Calculated properties

DFT-r2SCAN gives monoclinic praseodymium aluminum borate an occupation n_2p per O atom of 5.0 and an occupied O 2p band center relative to the valence band maximum of -3.04 eV.
DFT-r2SCAN gives MnPtZn4 (Cmmm, #65) an occupation n_3d per Mn atom of 5.7, an EF-referenced center of mass of the occupied Mn 3d partial DOS of -3.36 eV, an occupation n_5d per Pt atom of 9.3, an EF-referenced center of mass of the occupied Pt 5d partial DOS of -3.88 eV, an occupation n_3d per Zn atom of 10 and an EF-referenced center of mass of the occupied Zn 3d partial DOS of -7.91 eV.
DFT-r2SCAN gives LaPdIn2 (Cmcm, #63) an occupation n_5s per In atom of 1.1, an EF-referenced center of mass of the occupied In 5s partial DOS of -5.76 eV, an occupation n_5p per In atom of 2.0 and an EF-referenced center of mass of the occupied In 5p partial DOS of -2.47 eV.
DFT-r2SCAN gives CsNa2Be6(BO3)5 (C2, #5) an occupation n_5p per Cs atom of 5.9, an occupied Cs 5p band center relative to the valence band maximum of -6.32 eV, an occupation n_2p per B atom of 1.1, an occupied B 2p band center relative to the valence band maximum of -4.55 eV, an occupation n_2p per O atom of 5.0 and an occupied O 2p band center relative to the valence band maximum of -3.16 eV.
DFT-r2SCAN predicts that Zr4InGe (P4/mcc) has an occupation n_4s per Ge atom of 1.3, an EF-referenced center of mass of the occupied Ge 4s partial DOS of -8.80 eV, an occupation n_4p per Ge atom of 3.0 and an EF-referenced center of mass of the occupied Ge 4p partial DOS of -2.79 eV.
r2SCAN+rVV10 gives Tl2ThTe3 (C2/m, #12) an occupation n_5s per Te atom of 1.7, an occupied Te 5s band center relative to the valence band maximum of -10.51 eV, an occupation n_5p per Te atom of 4.4 and an occupied Te 5p band center relative to the valence band maximum of -1.99 eV.
r2SCAN+U predicts that RbInUBr6 (P-31c) has an occupation n_5f per U atom of 2.8, an occupied U 5f band center relative to the valence band maximum of -1.05 eV, an occupation n_4p per Br atom of 5.3 and an occupied Br 4p band center relative to the valence band maximum of -2.21 eV.
DFT-r2SCAN gives Co2GeAs (P21/c) an occupation n_4s per As atom of 1.6, an EF-referenced center of mass of the occupied As 4s partial DOS of -12.06 eV, an occupation n_4p per As atom of 3.5 and an EF-referenced center of mass of the occupied As 4p partial DOS of -4.67 eV.
DFT-r2SCAN predicts that Sr6PtAu2 (P2_1/c, #14) has an occupation n_5d per Pt atom of 9.6, an EF-referenced center of mass of the occupied Pt 5d partial DOS of -3.11 eV, an occupation n_5d per Au atom of 9.9 and an EF-referenced center of mass of the occupied Au 5d partial DOS of -4.62 eV.
DFT-r2SCAN gives Ba24Sr5 (Cm) an occupation n_5p per Ba atom of 6.0 and an EF-referenced center of mass of the occupied Ba 5p partial DOS of -14.72 eV.
r2SCAN+U gives Bi2MgCoO6 (P2_1/c, #14) an occupation n_6s per Bi atom of 1.7, an EF-referenced center of mass of the occupied Bi 6s partial DOS of -8.70 eV, an occupation n_6p per Bi atom of 1.3, an EF-referenced center of mass of the occupied Bi 6p partial DOS of -4.35 eV, an occupation n_3d per Co atom of 7.1 and an EF-referenced center of mass of the occupied Co 3d partial DOS of -2.88 eV.
DFT-r2SCAN gives BaZn2GaSi (I4mm, #107) an occupation n_4p per Ga atom of 3.1, an EF-referenced center of mass of the occupied Ga 4p partial DOS of -2.40 eV, an occupation n_3p per Si atom of 3.8 and an EF-referenced center of mass of the occupied Si 3p partial DOS of -2.57 eV.
DFT-r2SCAN predicts that Sr2Rh4InBi3 (P-4m2) has an occupation n_6s per Bi atom of 1.7, an EF-referenced center of mass of the occupied Bi 6s partial DOS of -11.59 eV, an occupation n_6p per Bi atom of 3.5 and an EF-referenced center of mass of the occupied Bi 6p partial DOS of -3.47 eV.
r2SCAN+rVV10 gives Rb2NbCl4F2 (C2/m) an occupation n_4p per Rb atom of 6.0, an occupied Rb 4p band center relative to the valence band maximum of -10.67 eV, an occupation n_4d per Nb atom of 2.9, an occupied Nb 4d band center relative to the valence band maximum of -4.31 eV, an occupation n_3p per Cl atom of 5.5 and an occupied Cl 3p band center relative to the valence band maximum of -3.55 eV.
DFT-r2SCAN gives Ca5Pt2Au (I4/mcm, #140) an occupation n_5d per Pt atom of 9.5, an EF-referenced center of mass of the occupied Pt 5d partial DOS of -3.08 eV, an occupation n_5d per Au atom of 9.9 and an EF-referenced center of mass of the occupied Au 5d partial DOS of -4.52 eV.
r2SCAN+U+rVV10 gives chromium pentafluoride (CrF5) (Pbcm, #57) an occupation n_3d per Cr atom of 3.6, an occupied Cr 3d band center relative to the valence band maximum of -4.46 eV, an occupation n_2p per F atom of 5.4 and an occupied F 2p band center relative to the valence band maximum of -3.12 eV.
r2SCAN+rVV10 gives C9H11NO5S (P21) an occupation n_2p per C atom of 2.8, an occupied C 2p band center relative to the valence band maximum of -4.29 eV, an occupation n_1s per H atom of 0.6, an occupied H 1s band center relative to the valence band maximum of -5.58 eV, an occupation n_2p per O atom of 4.8 and an occupied O 2p band center relative to the valence band maximum of -3.03 eV.
r2SCAN+rVV10 gives C10H18O4Sn2 (P-1, #2) an occupation n_5s per Sn atom of 1.0, an occupied Sn 5s band center relative to the valence band maximum of -6.89 eV, an occupation n_5p per Sn atom of 1.3, an occupied Sn 5p band center relative to the valence band maximum of -2.82 eV, an occupation n_1s per H atom of 0.6 and an occupied H 1s band center relative to the valence band maximum of -4.64 eV.
DFT-r2SCAN gives Gd5Mg3 (P4/mmm) an occupation n_5d per Gd atom of 2.4, an EF-referenced center of mass of the occupied Gd 5d partial DOS of -1.20 eV, an occupation n_4f per Gd atom of 7.0 and an EF-referenced center of mass of the occupied Gd 4f partial DOS of -5.76 eV.
DFT-r2SCAN predicts that Ca2Ni3Al9 (Cmcm, #63) has an occupation n_3d per Ni atom of 8.9, an EF-referenced center of mass of the occupied Ni 3d partial DOS of -2.40 eV, an occupation n_3p per Al atom of 2.4 and an EF-referenced center of mass of the occupied Al 3p partial DOS of -3.47 eV.
DFT-r2SCAN predicts that CsCrOsO6 (P312) has an occupation n_2p per O atom of 4.8 and an occupied O 2p band center relative to the valence band maximum of -3.81 eV.
r2SCAN+rVV10 gives La7SbSe5 (Cmcm, #63) an occupation n_5p per Sb atom of 3.6, an EF-referenced center of mass of the occupied Sb 5p partial DOS of -2.60 eV, an occupation n_4p per Se atom of 4.4 and an EF-referenced center of mass of the occupied Se 4p partial DOS of -4.38 eV.
r2SCAN+rVV10 gives C2H8B2F6LiNO (Cmcm) an occupation n_2p per B atom of 0.9, an occupied B 2p band center relative to the valence band maximum of -4.97 eV, an occupation n_2p per C atom of 3.2, an occupied C 2p band center relative to the valence band maximum of -2.69 eV, an occupation n_2p per O atom of 5.1 and an occupied O 2p band center relative to the valence band maximum of -2.39 eV.
DFT-r2SCAN gives RhPt12Ga3 (P4/mmm, #123) an occupation n_4d per Rh atom of 8.1, an EF-referenced center of mass of the occupied Rh 4d partial DOS of -2.87 eV, an occupation n_5d per Pt atom of 8.9, an EF-referenced center of mass of the occupied Pt 5d partial DOS of -3.55 eV, an occupation n_4s per Ga atom of 1.2 and an EF-referenced center of mass of the occupied Ga 4s partial DOS of -7.20 eV.